DFT results

Compound & Space group & Theory & Result \\
\hline
calcium oxide & - & r2SCAN & electron Fröhlich coupling constant α 2.31; binding energy of the large electron polaron 167.3 meV; effective mass of the large electron polaron 0.939 m_e; hole Fröhlich coupling constant α 3.44; large hole polaron binding energy 253.3 meV; large-polaron mass m$_{pol}$ (holes) 3.174 m_e \\
Mg3Zn15Ge2F40 & P1 & r2SCAN & electron Fröhlich coupling constant α 5.42; binding energy of the large electron polaron 287.7 meV; effective mass of the large electron polaron 5.414 m_e; hole Fröhlich coupling constant α 23.26; high-frequency dielectric constant ε$_{∞}$ used in the polaron model 2.49; static relative permittivity ε$_{s}$ entering the polaron model 11.0 \\
ordered W$_{0.5}$Mo$_{0.5}$O$_{3}$ & P2$_{1}$/c & r2SCAN & electron Fröhlich coupling constant α 2.21; binding energy of the large electron polaron 156.0 meV; effective mass of the large electron polaron 1.117 m_e; high-frequency dielectric constant ε$_{∞}$ used in the polaron model 5.44; mean longitudinal optical phonon energy ħω_LO 71 meV \\